Simulation summary

Crystal & Case & Functional & Remark & Result \\
\hline
InGaZnO₄ (amorphous, low density, 5.24 g/cm³) & Ga atom (neighbours O at 1.83, 1.88 and 1.91 Å; H at 1.58 Å; nearest metal Zn at 2.70 Å; 1.55 Å from the defect) at an O vacancy holding one H (charge +1; as H on metal; the missing O was bonded to 1 In, 1 Ga and 1 Zn; nearest metals Ga at 1.5 Å, Zn at 2.4 Å, In at 3.3 Å, Zn at 3.4 Å and Zn at 3.4 Å) & HSE06 on r2SCAN geometries & such values missed their lab check; a learned potential made the glass; the sign means little, as η is near 1 & C_Q (e²qQ/h) of ⁷¹Ga 21.8 MHz; EFG asymmetry parameter η 0.97 \\
α-Al₂O₃ & Sb(Al) center, charge +2, no free-carrier scattering, 1e20 defects/cm³, averaged over directions & r2SCAN + T-matrix and Boltzmann transport & this method missed its lab check on dopants that give free carriers; the defect's scattering is probably a little low & κ_lat at 300 K with the defect modeled as a pure force-constant perturbation 35.7 W/m-K \\